Calculated properties

| Crystal | Symmetry | System | Functional | Remark | Result |
|---|---|---|---|---|---|
| monoclinic HfO2 | P21/c | vanadium (V, which isn't a vacancy) on Hf's site, net spin 1 μB at charge +2 and 0 μB at charge +1 | HSE06 | the same atoms are lower as another defect; such energies were too low in their lab check | photon energy of vertical emission on electron capture at charge +2, if radiative 4.12 eV |
| Si (silicon) | - | substitutional Sn atom neighboring a Si self-interstitial, total spin moment of 0 μB in the +2 charge state and 1 μB in the +1 charge state | DD-r2SCAN | one charge is never the lowest (negative U); such values missed their lab check | photon energy of vertical emission on electron capture at charge +2, if radiative 0.32 eV; vertical absorption energy for exciting an electron from the defect at charge +1 to the conduction band 0.81 eV; vertical photoluminescence energy for hole capture at charge +1 0.33 eV; Franck-Condon photoionization energy for hole release from charge +2 0.82 eV |
| beta-silicon nitride | - | Si antisite on the N site neighboring a vacant N site, at N sites with 3 Si neighbors (average 1.73 Å) and 3 Si neighbors (average 1.74 Å), spin moment 0 μB in the +2 charge state and 1 μB in the +1 charge state, with the +1 charge state in a metastable structure | r2SCAN | such energies were too low in their lab check | photon energy of vertical emission on electron capture at charge +2, if radiative 1.91 eV; vertical absorption energy for exciting an electron from the defect at charge +1 to the conduction band 3.75 eV; vertical photoluminescence energy for hole capture at charge +1 1.24 eV; Franck-Condon photoionization energy for hole release from charge +2 3.08 eV |
| 4H-silicon carbide | - | P incorporated on the Si sublattice neighboring H at an interstitial site, Si_h site, net magnetic moment 1 μB at q = +1 and 0 μB at q = 0, not the lowest-energy form but a metastable one at q = 0 | DD-r2SCAN | one charge is never the lowest (negative U); such values missed their lab check | photon energy of vertical emission on electron capture at charge +1, if radiative 1.36 eV; vertical absorption energy for exciting an electron from the defect at charge 0 to the conduction band 2.49 eV; vertical photoluminescence energy for hole capture at charge 0 1.01 eV; Franck-Condon photoionization energy for hole release from charge +1 2.14 eV |